{"formula": "thermal ALD of CoSi2 on the cobalt/silicon-terminated (110) face of CoSi2 with (TMEDA)CoCl2 in the first half-cycle and SiH4 in the second", "case": "doses: 10 Pa for 2 s then 100 Pa for 10 s, with 5 s purges, tmeda: tetramethylethylenediamine", "xc": "a mean-field microkinetic model on r2SCAN+rVV10//rev-vdW-DF2 (worse than guessing on published processes)", "remark": "this model missed its lab check; growth from the precursor alone may be false; the model has no sink for the precursor's carbon, so any that stays limits growth; some by-products' volatility is assumed; saturation is unsure, as dense layers rebuild the surface; no growth of CoSi2, with solid SiC favoured; that may be false, as this functional puts deposition too far uphill; not yet steady", "net Co gain per ALD cycle at a substrate temperature of 100 °C [atoms/nm²]": 0.026, "net Si gain per ALD cycle at a substrate temperature of 100 °C [atoms/nm²]": 0.053}